Simulation summary

Q: What does r2SCAN on r2SCAN+rVV10 geometries give for a free-standing HfO$_2$ slab (parent phase: monoclinic P21/c, orientation: ($\bar{1}$11), cation layers: 6) (with 2 H2O taken up on each face, doped with 1 Ti for Hf per 44 Å² cell, dopants in the middle layers) (remark: not checked against measurements)?
A: The solution energy relative to rutile TiO$_2$ and monoclinic HfO$_2$ is 0.317 eV per Ti.